Q: What does r²SCAN give for an In atom (bonded to 5 O at 2.04 to 2.29 Å) in low-density non-crystalline InGaZnO$_4$ (mass density 5.24 g/cm³) (defect-free, quenched sample 3) (remark: such values missed their lab check, which had only other elements; a learned potential made the glass; the sign means little, as η is near 1)?
A: The quadrupole coupling C_Q of ¹¹⁵In is 144 MHz and the field-gradient asymmetry η is 0.96.